[PBE+D3] BiAsF10 [P4/m]: VRH shear modulus G = 14.09 GPa, E_VRH = 34.79 GPa, highest Γ-point phonon frequency of the simulation cell = 671.3 cm^-1, νH = 0.235
[rVV10] Mo2STe3 [P3m1], neutral Te vacancy (site 1 of 3), 24-atom cell: mean outward displacement of first-shell atoms from the defect site = -0.113 Å, greatest distance moved by any host atom = 0.142 Å
[DFT-PBE] CrFeTe2 [P-3m1], (10-10) surface, 6.9 Å film (remark: doubtful: it includes the strain energy of another functional's geometry): surface energy σ = 0.5 J/m2
[MACE-MPA-0 (machine-learned potential)] Ga5As4Sb [R3m]: c44 = 25.23 GPa, νH = 0.283, Vickers hardness (empirical model) = 4.282 GPa, polycrystalline longitudinal sound velocity = 4.269 km/s, transverse wave speed cT in a polycrystalline solid = 2.347 km/s, θD from elastic constants = 266.9 K
[DFT-PBE] rhombohedral KNbO3, chlorine on the oxygen site, dopant: Cl, 4.76%: lattice parameter c = 7.111 Å, mean nearest-neighbor distance dNN of the dopant site = 2.549 Å, per-atom volume change ΔV/V0 = 3.050 %
[r2SCAN+D3(BJ)] MoSSe [P-6m2], Sb substituting for Mo (next to 6 S), 1 in 8: substitution energy E_sub = 4.9 eV
[optB88-vdW] SrLa (11-20) surface [P-6m2], 5.8-Å-thick slab: calculated bandgap energy = 0.0 eV
[DFT (LDA)] Sn2CGe [R3m], (11-20) surface, 7.8 Å film: calculated smallest direct gap = 0.302 eV
[r2SCAN+D3(BJ)] Sb4SSe3Te2 [Cm], 2D slab, number of layers: 1: formation energy per atom = -0.2 eV/atom
[PET-OMat-S (machine-learned potential)] NaGa4 [I4/mmm], neutral gallium vacancy defect (4-fold site), Ga-rich limit, 25-atom supercell: defect formation enthalpy ΔHf = 0.9 eV
[DFT-PBEsol] HfTiO4 [I41/a]: highest Γ-point phonon frequency of the simulation cell = 771.5 cm^-1
[DFT (r2SCAN)] Al7P2As5 [R3m], neutral aluminum vacancy defect (site 4 of 7), 56 atoms/cell (remark: doubtful: the moment doesn't fit the electron count, so bands are partly filled on this k-mesh): net spin magnetization integrated over the cell = 1.222 μ_B, maximum local spin moment = 0.322 μ_B
[MACE-MPA-0+D3(BJ) (machine-learned potential)] In2Ga2SSe3 [P3m1]: formation energy per atom = -0.5 eV/atom
[PBE+D3(BJ)] Bi2Sb2S3Se3 [Cm]: atomic volume = 25 Å³/atom
[LDA (VWN)] Li2AgP (0001) surface [P63/mmc], 15.3-Å-thick slab: density of electronic states g(E) within roughly 0.2 eV on either side of the Fermi level = 0.074 states/eV per atom
[MACE-MPA-0 (machine-learned potential)] TiMo [Pm-3m], vanadium on the molybdenum site, 1 out of 16: substitution energy E_sub = 0.3 eV
[DFT-PBEsol] Co2PBr (11-20) surface [P-6m2], 9.6-Å-thick slab: mean nearest-neighbour distance = 2.211 Å, film thickness (nucleus to nucleus) = 9.412 Å, shortest interatomic distance = 2.120 Å
[DFT (r2SCAN)] ScInN2 [R-3m] (remark: doubtful: it includes the strain energy of another functional's geometry): formation energy per atom = -1.0 eV/atom
[DFT (r2SCAN)] MoPtNi [Imm2], neutral platinum-on-nickel antisite, 27 atoms/cell: density of electronic states g(E) within roughly 0.4 eV on either side of the Fermi level = 0.628 states/eV per atom
[PBE+D3(BJ)] GeSi2N4 [P21/m], neutral germanium vacancy defect, 28 atoms/cell: net spin magnetization integrated over the cell = 4 μ_B, maximum local spin moment = 0.936 μ_B
[SevenNet-l3i5 (machine-learned potential)] ZrVWC2 [R3m] (remark: without LO-TO splitting): top zone-centre optical mode = 516 cm^-1
[SevenNet-l3i5+D3(BJ) (machine-learned potential)] Ba2SrPbF4Cl2I2 [Pm]: VRH shear modulus G = 13.75 GPa, E_VRH = 36.32 GPa, highest Γ-point phonon frequency of the simulation cell = 280.4 cm^-1, ΔE_mix vs. Pm BaSrF2ClI and Pm BaPbF2ClI = -7.163 meV atom⁻¹
[DFT-PBEsol] TaNbC (11-20) surface [P3m1], 7.8-Å-thick slab: mean nearest-neighbour distance = 2.111 Å, film thickness (nucleus to nucleus) = 6.067 Å, shortest interatomic distance = 2.077 Å
[PBEsol+D3] In3GaP3As [Cm], cadmium on the indium site (site 2 of 3), 1 out of 12 (remark: doubtful: it includes the strain energy of another functional's geometry): substitution energy E_sub = 0.7 eV